Calculated properties

LuCo₂ in I4₁/amd | HISS | calculated band gap: 0.00 eV [observed: LuCo2 (Fd-3m): band gap = 0 eV (a metal, no gap)]
Rb₂AuBr in R3̄m | PBEsol | elastic constant C33: 17.59 GPa | elastic constant C44: 10.06 GPa | Poisson's ratio (Hill average): 0.296 | longitudinal speed of sound in a polycrystal: 2.104 km/s | transverse speed of sound in a polycrystal: 1.133 km/s | elastic Debye temperature: 109.7 K